Calculated properties

- In-Ga-O in the amorphous phase (In:Ga at. ratio 1:2), H on metal at an O vacancy holding one H (charge -1; with two electrons trapped on metals): LAK on r2SCAN geometries (remark: such values missed their lab check, which had only other elements; a learned potential made the glass; some sites may ionize in a larger cell; most sites are probably less stable than at charge +1) ²H C_Q magnitude (mean of 5 sites) 0.072 MHz, ²H quadrupole coupling e²qQ/h (C_Q), smallest magnitude among 5 sites 0.045 MHz, upper end of the range of ²H C_Q magnitudes at 5 sites 0.087 MHz, site-to-site variation in the absolute ²H quadrupole coupling constant C_Q (1σ, 5 sites) 0.020 MHz